C8H20AuF6N4P (C2/m), external pressure of 4 GPa by rVV10 (remark: doubtful) -> electron effective mass m* 1.52 m_0
C11H24Cl6In2Te2 (P-1) by mBEEF -> electron effective mass m* 1.92 m_0
Na2TlAsO4 (I-42m), lattice fixed to that of Na2TlPO4 by MS1 -> electron effective mass m* 0.71 m_0
Cs2CoSeSF (Cm), uniaxial strain ε = +1% along [11-20] by r2SCAN (remark: doubtful) -> electron effective mass m* 0.92 m_0
Pb3STeSe (C2/m), -2.4% biaxial strain in the (100) plane by r2SCAN -> electron effective mass m* 0.15 m_0
LiCuZnHfS4 (P222), +2% uniaxial strain along [010], other dimensions held by HLE16 -> electron effective mass m* 0.76 m_0
ordered Sr0.5Ca0.5PdO3 (Amm2) by LDA -> electron effective mass m* 1.08 m_0
InB2N3 (P63/m), external pressure of 1 GPa by HSE06 -> electron effective mass m* 0.30 m_0
Ca4AsSe2Cl (I4/mmm) by r2SCAN (remark: doubtful) -> electron effective mass m* 0.42 m_0
Ca2MnSbO6 (C2/m), under +2.4% shear between [001] and [010] by r²SCAN+rVV10 (remark: not the ground state) -> electron effective mass m* 1.15 m_0
C6H8As2 (P21/c), external pressure of 8 GPa by HISS+SOC -> electron effective mass m* 0.63 m_0
BiO2 (bismuth tetroxide) (C2/c) by PBEsol -> electron effective mass m* 0.61 m_0